When FeCo3N4 (space group P-43m) is calculated with GGA-PBEsol (remark: doubtful: the cell and its end members may not have kept one structure), the enthalpy of mixing ΔH_mix from the F-43m end members CoN and FeN is -16.44 meV/atom.